crystal & case & theory & remark & result \\
\hline
N vacancy plus F close to the interface between Al$_2$O$_3$ and the (0001) face of GaN & 4.1 Å into the GaN from its (0001) gallium-face interface with Al$_2$O$_3$ (interface 1) & HSE06 & one site in one model & net spin magnetic moment in charge state 0 0.00 Bohr magnetons; d$_{min}$ of the F atom (bond to Ga, q = 0) 1.904 Å; atomic charge of F in the intrinsic atomic orbital basis, charge state 0 -0.45 e \\
O vacancy near the interface of HfO$_2$/SiO$_2$ on Si(110) & 0.1 Å into the amorphous HfO2 from interface 2, the first interface of SiO2 with HfO2, at a site bonded to 2 Hf + 1 Si & HSE06 & one site in one model & net spin magnetic moment in charge state 0 0.00 Bohr magnetons; shortest Si-Hf distance across the vacancy in charge state 0 3.28 Å \\
La_Si near the a-La$_2$O$_3$/a-SiO$_2$ interface & d = 0.6 Å from interface 1 into a-SiO$_2$, local coordination 4 × O & HSE06 & one site in one model & net spin magnetic moment in charge state -1 0.00 Bohr magnetons; d$_{min}$ of the La atom (bond to O, q = -1) 2.191 Å; atomic charge of La in the intrinsic atomic orbital basis, charge state -1 1.15 e \\
H interstitial near the interface of a-SiO$_2$ and the ($\bar{2}$01) face of β-phase Ga$_2$O$_3$ & host a-SiO$_2$, depth from interface 2: 5.9 Å, bonded neighbors: 1 O at q = +1, 1 Si at q = -1 & HSE06 & one site in one model & net spin magnetic moment in charge state 0 1 Bohr magnetons; atomic charge of H in the intrinsic atomic orbital basis, charge state 0 0.01 e; Hirshfeld spin moment of the H atom carrying the most spin, charge state 0 0.84 Bohr magnetons \\
an O vacancy with added F near the interface of monoclinic HfO2(001) on amorphous SiO2 & 0.7 Å into the monoclinic HfO2 from interface 1 & HSE06 & one site in one model; its rebonding leaves an atom further out short of a bond & net spin magnetic moment in charge state 0 1 Bohr magnetons; d$_{min}$ of the F atom (bond to Hf, q = 0) 1.999 Å; atomic charge of F in the intrinsic atomic orbital basis, charge state 0 -0.43 e; Hirshfeld spin moment of the Si atom carrying the most spin, charge state 0 0.68 Bohr magnetons \\
near-interface V_Si at Al$_2$O$_3$/4H-SiC(0001) & 5.9 Å from interface 1 toward the 4H-SiC bulk, Si face (0001) of 4H-SiC in contact with Al$_2$O$_3$, C-coordinated site, CN = 4 & HSE06 & one site in one model & net spin magnetic moment in charge state -3 1 Bohr magnetons; nearest C–C spacing across the vacancy for q = -3 3.37 Å; Hirshfeld spin moment of the C atom carrying the most spin, charge state -3 0.55 Bohr magnetons \\
N_O with added H near the a-Al$_2$O$_3$/a-InGaZnO$_4$ interface & depth in a-InGaZnO$_4$ = 6.5 Å, relative to interface 1 & HSE06 & one site in one model & net spin magnetic moment in charge state +1 1 Bohr magnetons; Hirshfeld spin moment of the N atom carrying the most spin, charge state +1 0.68 Bohr magnetons \\
Si on C's site near the interface of nitrided SiO2 on the polar faces of 4H-SiC & 3.1 Å into the 4H-SiC from interface 2, the C face, (000-1), of 4H-SiC against nitrided SiO2, at a site bonded to 4 Si & HSE06 & one site in one model & net spin magnetic moment in charge state -1 1 Bohr magnetons; d$_{min}$ of the Si atom (bond to C, q = -1) 2.029 Å; atomic charge of Si in the intrinsic atomic orbital basis, charge state -1 0.25 e; Hirshfeld spin moment of the Si atom carrying the most spin, charge state -1 0.16 Bohr magnetons \\
interstitial O near the interface of SiO2 on Si(111) & 0.9 Å into the Si from interface 1, bonded to 2 Si at charge 0 & HSE06 & one site in one model; the defect moves or rebonds away from this site & net spin magnetic moment in charge state 0 0.00 Bohr magnetons; d$_{min}$ of the O atom (bond to Si, q = 0) 1.602 Å; atomic charge of O in the intrinsic atomic orbital basis, charge state 0 -0.94 e \\
lutetium atom replacing tungsten in a free-standing 2H-WSe$_2$ monolayer & - & HSE06 & such sites, shapes and spins missed their lab check & spin magnetic moment per supercell, charge state -2 1 Bohr magnetons; minimum Lu–Se distance for defect charge -2 2.66 Å; Bader charge of the Lu atom in charge state -2 1.68 e \\
one Si atom on free-standing graphene with a six-atom hole (one ring) whose 6 rim atoms are replaced by O & at the transition state for passing through & HSE06-D3(BJ) on r2SCAN+rVV10 geometries & bonds of the sheet break open & total spin moment M$_s$ 2 Bohr magnetons \\
an Al vacancy near the interface of pseudomorphic Al0.25Ga0.75N on GaN(0001) & 1.6 Å into the Al0.25Ga0.75N from interface 1, the Ga face, (0001), of GaN against Al0.25Ga0.75N, at a site bonded to 4 N & HSE06 & one site in one model & net spin magnetic moment in charge state 0 3 Bohr magnetons; nearest N–N spacing across the vacancy for q = 0 3.45 Å; Hirshfeld spin moment of the N atom carrying the most spin, charge state 0 0.63 Bohr magnetons \\
In_Al near the a-Al$_2$O$_3$/a-InGa$_3$Zn$_2$O$_8$ interface & d = 0.0 Å from interface 2 into a-InGa$_3$Zn$_2$O$_8$, local coordination 4 × O & HSE06 & one site in one model & net spin magnetic moment in charge state 0 0.00 Bohr magnetons; d$_{min}$ of the In atom (bond to O, q = 0) 2.005 Å; atomic charge of In in the intrinsic atomic orbital basis, charge state 0 1.29 e \\
oxygen vacancy (V_O) in the vicinity of the β-Ga$_2$O$_3$($\bar{2}$01)/amorphous Al$_2$O$_3$ interface & 1.1 Å into β-Ga$_2$O$_3$ from interface 1, site bonded to 3 Ga & HSE06 & one site in one model & net spin magnetic moment in charge state +2 0.00 Bohr magnetons; nearest Ga–Ga spacing across the vacancy for q = +2 4.12 Å \\
C_O with added H near the a-HfO$_2$/a-In$_2$O$_3$ interface & depth in a-In$_2$O$_3$ = 6.4 Å, relative to interface 1 & HSE06 & one site in one model & net spin magnetic moment in charge state +5 0.00 Bohr magnetons \\
a Si vacancy with added 2 H near the interface of Si3N4 on Si(001) & 1.2 Å into the Si from interface 1 & HSE06 & one site in one model & net spin magnetic moment in charge state 0 0.00 Bohr magnetons \\
O vacancy with 2 added F atoms near the amorphous ZrO$_2$/amorphous Al$_2$O$_3$ interface & depth in a-Al$_2$O$_3$ = 0.1 Å, relative to interface 1 & HSE06 & one site in one model; its depth differs with its charge & net spin magnetic moment in charge state +2 0.00 Bohr magnetons \\
one O$_2$ molecule on isolated monolayer h-BN perforated by a ten-atom, two-ring pore with 8 edge atoms each passivated by one H & at the permeation transition state, relaxed defect with two inequivalent sides, one labeled upper & RPBE-D3(0) on r2SCAN+rVV10 geometries & the molecule can also react with the sheet & total spin moment M$_s$ 2 Bohr magnetons \\
In_Si near the a-SiO$_2$/a-InGaZnO$_4$ interface & d = 5.5 Å from interface 1 into a-SiO$_2$, local coordination 4 × O & HSE06 & one site in one model & net spin magnetic moment in charge state +1 0.00 Bohr magnetons; d$_{min}$ of the In atom (bond to O, q = +1) 1.882 Å; atomic charge of In in the intrinsic atomic orbital basis, charge state +1 1.45 e \\
Zn_Al near the a-Al$_2$O$_3$/a-In$_3$GaZn$_2$O$_8$ interface & d = 0.7 Å from interface 2 into a-Al$_2$O$_3$, local coordination 5 × O & HSE06 & one site in one model & net spin magnetic moment in charge state 0 1 Bohr magnetons; d$_{min}$ of the Zn atom (bond to O, q = 0) 1.882 Å; atomic charge of Zn in the intrinsic atomic orbital basis, charge state 0 1.67 e; Hirshfeld spin moment of the O atom carrying the most spin, charge state 0 0.31 Bohr magnetons \\
an In dangling bond (backed by two As and one O) with added OH near the interface of Al2O3 on In-terminated InAs(001) & 0.5 Å into the InAs from interface 2, the lower cation-terminated (001) face of InAs against Al2O3 & HSE06 & one site in one model; the passivant also bonds to other atoms & net spin magnetic moment in charge state 0 0.00 Bohr magnetons \\
one N atom on free-standing graphene with a divacancy whose 4 rim atoms each carry one H & at the TS for diffusion through the layer & rev-vdW-DF2 on r2SCAN+rVV10 geometries & - & total spin moment M$_s$ 1 Bohr magnetons \\
O vacancy near the a-SiO$_2$/monolayer-MoS$_2$ interface & d = 5.5 Å from interface 2 into a-SiO$_2$, local coordination 2 × Si & HSE06+D3(BJ) & one site in one model & net spin magnetic moment in charge state +1 1 Bohr magnetons; nearest Si–Si spacing across the vacancy for q = +1 4.13 Å; Hirshfeld spin moment of the Si atom carrying the most spin, charge state +1 0.67 Bohr magnetons \\
Zr on Mo's site beside an adatom of H in free-standing monolayer 2H-MoTe2 & - & HSE06 & the same atoms are lower as another defect; the spin is unsure; such sites, shapes and spins missed their lab check & spin magnetic moment per supercell, charge state +1 2 Bohr magnetons \\
H added to a regular Si-Si bond near the interface of SiO$_2$ on Si-strained Si$_{0.75}$Ge$_{0.25}$(001) & 1.6 Å from interface 1 on the Si$_{0.75}$Ge$_{0.25}$ side & HSE06 & one site in one model; its depth differs with its charge & net spin magnetic moment in charge state -1 0.00 Bohr magnetons; d$_{min}$ of the H atom (bond to Si, q = -1) 1.528 Å; atomic charge of H in the intrinsic atomic orbital basis, charge state -1 -0.21 e \\
an In vacancy near the interface of Al2O3 on In-terminated InP(001) & 0.2 Å into the InP from interface 1, the upper cation-terminated (001) face of InP against Al2O3, at a site bonded to 3 O + 2 P & HSE06 & one site in one model & net spin magnetic moment in charge state 0 1 Bohr magnetons; shortest O-P distance across the vacancy in charge state 0 1.64 Å; Hirshfeld spin moment of the P atom carrying the most spin, charge state 0 0.68 Bohr magnetons \\
Si(001)/Si$_4$O$_5$N$_2$ interface & Si dangling bond (backed by three Si, a model of the Pb1 centre) with Sb in place of the Si near the interface, located in Si, interface 2 at a distance of 1.1 Å & HSE06 & one site in one model & net spin magnetic moment in charge state +1 1 Bohr magnetons; d$_{min}$ of the Sb atom (bond to Si, q = +1) 2.518 Å; atomic charge of Sb in the intrinsic atomic orbital basis, charge state +1 0.15 e; Hirshfeld spin moment of the Sb atom carrying the most spin, charge state +1 0.59 Bohr magnetons \\
Zn_Hf near the a-HfO$_2$/a-InGa$_3$Zn$_2$O$_8$ interface & d = 1.0 Å from interface 1 into a-HfO$_2$, local coordination 5 × O & HSE06 & one site in one model & net spin magnetic moment in charge state -1 1 Bohr magnetons; d$_{min}$ of the Zn atom (bond to O, q = -1) 1.939 Å; atomic charge of Zn in the intrinsic atomic orbital basis, charge state -1 1.54 e; Hirshfeld spin moment of the O atom carrying the most spin, charge state -1 0.49 Bohr magnetons \\
an O vacancy near the interface of amorphous Y2O3 on amorphous SiO2 & 5.6 Å into the amorphous SiO2 from interface 1, at a site bonded to 2 Si & HSE06 & one site in one model & net spin magnetic moment in charge state +2 0.00 Bohr magnetons; nearest Si–Si spacing across the vacancy for q = +2 3.20 Å \\
O vacancy with added H near the amorphous ZrO$_2$/amorphous SiO$_2$ interface & depth in a-ZrO$_2$ = 1.2 Å, relative to interface 1 & HSE06 & one site in one model & net spin magnetic moment in charge state +1 0.00 Bohr magnetons; d$_{min}$ of the H atom (bond to Zr, q = +1) 2.042 Å; atomic charge of H in the intrinsic atomic orbital basis, charge state +1 -0.34 e \\
one O atom on free-standing monolayer h-BN with a Stone–Wales defect & the relaxed defect's two sides differ, and one is called the upper, at its deepest site & r2SCAN+rVV10 & bonds of the sheet break open; new bonds form within the sheet; the atom heals the defect & total spin moment M$_s$ 0.00 Bohr magnetons \\
Cr_Mo + H adatom pair in a suspended 2H-MoSe$_2$ monolayer & - & HSE06 & the same atoms are lower as another defect; may be a broken-symmetry spin state; such sites, shapes and spins missed their lab check & spin magnetic moment per supercell, charge state +1 0.0 Bohr magnetons; spin magnetic moment per supercell, charge state 0 1 Bohr magnetons; spin magnetic moment per supercell, charge state -1 2 Bohr magnetons; spin magnetic moment per supercell, charge state -2 3 Bohr magnetons \\